r2SCAN run on α-W, migration of the In(W)–V(W) pair, path: the lowest for long-range travel (remark: the same calculation in PBEsol missed its lab check) finished: migration volume (positive if pressure raises the barrier) = 0.9 Å³, biaxial strain sensitivity of the activation energy for migration, (110) plane, tension positive, signed minimum over orientations = -99 meV/%, biaxial strain sensitivity of the activation energy for migration, (110) plane, tension positive, signed maximum over orientations = 70 meV/%, lower limit over orientations of the slope of hopping barrier versus tensile strain, uniaxial loading along [100] = -14 meV/%, largest (most positive) strain coefficient of the migration energy among orientations, under uniaxial tension along [100] = 2 meV/%
optB88-vdW//PBE0-D3(BJ) run on the gas-phase reaction CF3C(O)CCOH → CF3C(O)CCO + H (remark: not checked against measurements) finished: molar reaction enthalpy at 298 K = 263.1 kJ mol⁻¹
LDA run on polar orthorhombic (Pca21) ZrO2 with Be on 6.25% of the cation sites and compensating vacancies on 3.12% of the O sites, stress-free, one quasi-random Zr30Be2O62 cell (remark: not checked against measurements) finished: K_VRH = 202 GPa, shear modulus (Voigt–Reuss–Hill average) = 93 GPa
r2SCAN-D4//ωB97X-D3(BJ) run on the gas-phase dissociation SiMe2(NH2) → SiMe(NH2) + CH3 (remark: not checked against measurements) finished: 0 K bond dissociation energy = 2.17 eV
PBEsol run on (111) rs-MgO/rs-BeO SL, 4 and 2 cation planes in turn, stress-free, space group Cm (remark: not checked against measurements; the rock-salt cell is partly reconstructed; functionals give different space groups) finished: calculated bandgap energy = 4.2 eV
ωB97X-D3(BJ) run on gaseous NbCl5, name: niobium pentachloride finished: minimum Nb–Cl distance between central atom and ligand = 2.254 Å, longest Nb(center)–Cl(ligand) distance = 2.304 Å, smallest angle subtended at niobium by two bonded chlorine atoms = 90 °, widest Cl–Nb–Cl angle = 180 °
r2SCAN+rVV10 run on vacuum-separated Hf0.5Zr0.5O2 (111) slab containing 5 cation planes and constructed from the non-centrosymmetric orthorhombic structure (space group Pca2_1), c as the polar axis, Hf layers alternating with Zr layers, each surface carrying 4 adsorbed H2O per 45 Å² (remark: not checked against measurements) finished: bulk energy difference ΔE, parent phase minus monoclinic (P21/c) phase = 38.7 meV per cation
optB86b-vdW run on parallel-stacked bilayer WSe2 in AbA BcB registry, biaxially strained by +4%, stacking written from the bottom layer up, anion sites capitalized (remark: not checked against measurements; sensitive to the choice of valence shells) finished: vertical distance between the nearest atomic planes of adjacent layers = 3.129 Å
HSE06 on r2SCAN geometries run on amorphous InGaZnO4 (a-InGaZnO4), O atom (bonded to 1 Ga and 2 Zn; 2.96 Å from the defect) at an O vacancy holding one H (charge -1; as H on metal; the missing O was bonded to 3 In and 1 Zn; nearest metals Zn at 1.6 Å, In at 1.9 Å, In at 2.4 Å, In at 2.4 Å and Ga at 3.5 Å) (remark: such values missed their lab check; a learned potential made the glass; metals trap two of the electrons, and in HSE06 such forms are almost never as stable as charge +1) finished: ¹⁷O quadrupole coupling C_Q (eQV_zz/h) = 5.52 MHz
r2SCAN+rVV10//rev-vdW-DF2 run on CH3 overlayer on Pt(111), lateral cell area: 1.29 nm² (remark: at best metastable in rev-vdW-DF2; a forced packing, past saturation) finished: E_ads per adsorbate at 11.7 nm⁻² (average, negative = bound) = -1.43 eV
r2SCAN run on amorphous In-Zn oxide (In:Zn = 1:3), Zn atom (bonded to 4 O; 3.27 Å from the defect) at interstitial H (charge -1; as a hydroxyl; nearest metals In at 2.3 Å, Zn at 2.4 Å, Zn at 2.6 Å, In at 2.7 Å and Zn at 2.7 Å) (remark: not checked against measurements; a learned potential made the glass; it may ionize in a larger cell; metals trap two of the electrons, and in HSE06 such forms are almost never as stable as charge +1; without the cell's charged background, about 0.2 eV higher per unit of positive charge; with the core hole its sign may differ) finished: initial-state ΔBE(Zn 1s) vs. the Zn mean in the defect-free film = 0.12 eV, initial-state ΔBE(Zn 1s) vs. the same atom without the defect = -0.05 eV
RPBE on rescaled rev-vdW-DF2 geometries run on Ge in place of one Ta atom 1.3 Å below the Al-terminated Al3Ta(110) surface, Ge relaxes off the site (remark: the same calculation in rev-vdW-DF2 missed its lab check on pure metals) finished: substitution energy of Ge for Ta relative to bulk Ge and bulk Ta = 1.85 eV, ΔE_seg (this site minus the equivalent site at 4.0 Å depth) = -0.41 eV
transition-state theory on r2SCAN+rVV10 run on AlN(0001), with NH2 on three in four of the top Al atoms and NH3 on the rest, reaction Hacac → C5H7O2* + H* (Hacac = acetylacetone (enol)), 1.00 nm² cell, gas at 10 Pa (remark: this method missed its lab check on sticking probabilities; from a constrained structure, not a true saddle; the polar slab has an unscreened field; with estimated vibrations) finished: Arrhenius activation energy referenced to the adsorbed state at 250 °C = 0.65 eV, log10 of the forward prefactor in s⁻¹ at 250 °C, with the adsorbed state as the initial state = 12.9, common logarithm of the forward reaction rate coefficient (per second, from the adsorbed state) at 250 °C = 6.6, log10 kr (reverse reaction, kr in s⁻¹) at 250 °C = 7.2, log10 of the site-normalised forward rate (s⁻¹) at 250 °C, reverse step neglected = -0.9
r2SCAN run on amorphous In-Ga-Zn-O (In:Ga:Zn = 3:1:2), In atom (neighbours O at 2.03, 2.24, 2.25 and 2.28 Å; H at 1.74 Å; nearest metal Zn at 2.99 Å; 1.74 Å from the defect) at interstitial H (charge -1; as H on metal; nearest metals In at 1.7 Å, Zn at 2.4 Å, Zn at 2.4 Å, Zn at 2.5 Å and In at 2.8 Å) (remark: not checked against measurements; a learned potential made the glass; usually not the lowest form at this charge; without the cell's charged background, about 0.2 eV higher per unit of positive charge; with the core hole its sign may differ) finished: initial-state ΔBE(In 1s) vs. the In mean in the defect-free film = 0.34 eV, initial-state ΔBE(In 1s) vs. the same atom without the defect = 0.02 eV
r2SCAN+rVV10 run on SiH3(NEt2) adsorbed on amorphous SiO2 with 4.1 OH per nm², adsorbed without dissociation, 0.69/nm² (remark: this method missed its lab check; one small patch, and a learned potential made the glass; the surface is metastable, as it has a lower form) finished: adsorption energy E_ads (negative = exothermic) = -0.94 eV
harmonic transition-state theory on rev-vdW-DF2 run on SiI3OC(CH3)(CHC(CH3)(O))* → acac* + SiI3* on the Si-terminated (011) surface of MnP-type RhSi (b < a < c), acac: acetylacetonate (remark: this method missed its lab check on barriers; only an estimate, as no saddle converged; a reactant or product has no intact minimum; further bonds break past the saddle) finished: reactive sticking coefficient at 300 °C (log10) = 0.0
PBEsol run on Ba- and Mo-codoped o-HfO2 (Pca2₁), Ba at 6.25% and Mo at 6.25% of the cation sublattice, zero external stress, one Hf28Ba2Mo2O64 SQS supercell, one domain, index 1 for the long axis and 3 for the polar axis, pointing along P relative to fluorite (remark: not checked against measurements) finished: second-order elastic constant C11 = 256 GPa, second-order elastic constant C22 = 332 GPa, second-order elastic constant C33 = 334 GPa, second-order elastic constant C23 = 121 GPa, second-order elastic constant C13 = 84 GPa, second-order elastic constant C12 = 107 GPa
binary-encounter-Bethe (BEB) theory on Hartree-Fock orbitals with an ωB97M-V threshold run on gaseous RuMe, name: methylruthenium (remark: not checked against measurements; Hartree-Fock's electronic state may differ from DFT's) finished: electron-impact ionization rate constant (Maxwellian EEDF, Te = 2 eV) = 6.7e-16 m³/s, electron-impact ionization rate constant (Maxwellian EEDF, Te = 3 eV) = 3.9e-15 m³/s, electron-impact ionization rate constant (Maxwellian EEDF, Te = 5 eV) = 1.9e-14 m³/s, electron-impact ionization rate constant (Maxwellian EEDF, Te = 10 eV) = 8.1e-14 m³/s
r2SCAN+rVV10 run on shorted PbTiO3 FeCAP (P4mm phase, (001) orientation) with RuO2-terminated SrRuO3(001) on both sides, 25 cation planes thick, ending in PbO, cubic perovskite SrRuO3 strained to fit the film, abrupt single-domain model, planes counted from the interface that the polarization points away from (remark: not checked against measurements) finished: out-of-plane polar displacement of cations relative to anions in cation layer 13 = 0.37 Å, out-of-plane polar displacement of cations relative to anions in cation layer 14 = 0.28 Å, out-of-plane polar displacement of cations relative to anions in cation layer 15 = 0.37 Å, out-of-plane polar displacement of cations relative to anions in cation layer 16 = 0.28 Å, out-of-plane polar displacement of cations relative to anions in cation layer 17 = 0.37 Å, out-of-plane polar displacement of cations relative to anions in cation layer 18 = 0.29 Å
HSE06 run on V_O near the a-Hf0.5Zr0.5O2/a-SiO2 interface, 5.6 Å deep in the a-Hf0.5Zr0.5O2 layer measured from interface 1, bonded to 3 Zr (remark: one site in one model; this method missed its lab check) finished: Fermi-contact term A_iso for Zr-91, atom of highest spin density, q = +1 = -94.1 MHz
ωB97M-V//ωB97X-D3(BJ) run on the gas-phase dissociative electron attachment e⁻ + Si(NMe2)2 → Si(NMe2) + NMe2⁻ (remark: not checked against measurements) finished: thermochemical reaction threshold ΔE(0 K) = 3.13 eV
PBEsol run on o-HfO2 (Pca21) with 12.5 cation % Y filled layer by layer into adjacent cation planes stacked along [001] and compensating vacancies at 3.12% of the O positions, no applied stress or strain, modeled with a Hf28Y4O62 cell (remark: not checked against measurements; a more distorted form of the stress-free polar phase is lower) finished: orientationally averaged ε∞ = 4.99
RPBE//rev-vdW-DF2 run on cyclopentadienyl (Cp) adlayer on Co/Si-terminated CoSi(100), lateral cell area: 1.56 nm² (remark: not checked against measurements; lies above a mixture of thinner and denser layers in rev-vdW-DF2) finished: mean energy of formation per adsorbate from CH4(g) and H2(g) at 3.2 per nm² = 6.87 eV
r2SCAN+rVV10 run on AlN, layered hexagonal, buckling suppressed by constraint, Sc dopant on 16.7% of cation sites, εxx = εyy = +1% referred to the wurtzite phase's (0001) plane, one SQS realization, Al40Sc8N48 (remark: not checked against measurements) finished: cell length a = 3.212 Å, c-axis lattice constant = 4.396 Å
r2SCAN+rVV10 run on a 3-layer stack of GaSe in AbbA BccB CaaC stacking, sites lettered from the bottom, anions in capitals (remark: not checked against measurements) finished: valence-band maximum (VBM) energy referenced to the upper vacuum level, at a fraction 0.11 of the path from Γ to K = -5.591 eV, layer-projected weight of the valence band maximum (VBM) on layer 1 from the bottom = 24 %, layer-projected weight of the valence band maximum (VBM) on layer 2 from the bottom = 50 %, layer-projected weight of the valence band maximum (VBM) on layer 3 from the bottom = 26 %, CBM at Γ vs. vacuum (top surface) = -3.764 eV, share of the CBM partial charge density in layer 1 from the bottom = 31 %
LAK on r2SCAN geometries run on amorphous In-Ga-Zn-O (In:Ga:Zn = 1:1:4), In atom (bonded to 6 O; 3.32 Å from the defect) at interstitial H (charge -1; as H on metal; nearest metals Ga at 1.5 Å, In at 2.3 Å, Zn at 2.5 Å, Zn at 2.5 Å and Zn at 3.1 Å) (remark: such values missed their lab check, which had only other elements; a learned potential made the glass; usually not the lowest form at this charge; includes a lasting rearrangement of the glass) finished: C_Q(¹¹⁵In) = 183 MHz
RPBE//r2SCAN+rVV10 run on bare (10-10) surface of wurtzite ZnO, reaction SiMe3(NMe2) → SiMe3* + NMe2* (dissociative adsorption), lateral cell area of 1.34 nm² (remark: not checked against measurements; a structure isn't fully relaxed; charge probably enters the slab's conduction band, so it's sensitive to the k-mesh and method) finished: product energy referenced to the separated reactants = 0.35 eV
rev-vdW-DF2//r2SCAN+rVV10 run on amorphous Al2O3 with 7.2 OH/nm², reaction O-[C2H5]* + MoCl5 → O-MoCl4* + [C2H5]Cl at a full inhibitor layer of iodoethane (bound by EtI + H* → C2H5* + HI; 4.5 per nm²), less one molecule per cell,, slab cell with a surface area of 1.11 nm² (remark: not checked against measurements; one patch of a glass that a learned potential made; the slab has a lower form) finished: transition-state level, with the zero of energy at the separated reactants = 0.56 eV, Ea from the adsorbed state = 1.18 eV, energy change of reaction from isolated reactants to adsorbed products = -1.80 eV, ΔE_rxn (separated reactants → separated products) = -1.51 eV
rev-vdW-DF2//r2SCAN+rVV10 run on amorphous WO3 with 4.1 OH/nm² (model of the native oxide on W), reaction O-H* + hexyne → O-(hexyne·H)* (hexyne = 3-hexyne), slab cell with a surface area of 1.46 nm² (remark: r2SCAN+rVV10 missed its lab check on barriers; one patch of a glass that a learned potential made) finished: Ea from the adsorbed state = 0.99 eV, transition-state level, with the zero of energy at the separated reactants = 0.16 eV
rev-vdW-DF2 run on dissociation of adsorbed CH3NCH2 into CH2NCH2* and H* on Si-terminated t-WSi2(112) (tetragonal) (remark: this method missed its lab check; the surface itself rearranges) finished: activation energy (Ea) relative to the adsorbed reactant state = 0.67 eV
LAK on r2SCAN geometries run on amorphous In-Ga-Zn-O (In:Ga:Zn = 2:1:3), In atom (neighbours O at 2.08, 2.09, 2.18, 2.20 and 2.31 Å; H at 2.02 Å; nearest metal Zn at 3.00 Å; 2.02 Å from the defect) at interstitial H (charge 0; as H on metal; nearest metals Zn at 1.7 Å, In at 2.0 Å, Zn at 2.8 Å, Zn at 2.9 Å and Zn at 3.0 Å) (remark: a learned potential made the glass; the structure isn't a minimum in HSE06; the isotropic part lacks core polarization; this form is never the stable one in HSE06) finished: ¹¹⁵In hyperfine tensor average (Axx + Ayy + Azz)/3 = -99.0 MHz, principal value of A(¹¹⁵In) with the smallest magnitude = -59.0 MHz, A_mid(¹¹⁵In) (hyperfine principal value of intermediate magnitude) = -117 MHz, A_max(¹¹⁵In) (hyperfine principal value of largest magnitude) = -121 MHz
r2SCAN run on amorphous In-Ga-Zn-O (In:Ga:Zn = 10:1:1), In atom (with a share of the trapped electrons; neighbours O at 2.10, 2.12, 2.15 and 2.28 Å; nearest metal In at 2.87 Å; 1.85 Å from the defect) at an O vacancy (charge 0; the missing O was bonded to 3 In; nearest metals In at 1.5 Å, In at 1.9 Å, In at 2.6 Å, In at 3.0 Å and In at 3.5 Å) (remark: such values missed their lab check, which had only other elements; a learned potential made the glass) finished: C_Q(¹¹⁵In) = 118 MHz, ηQ = 0.59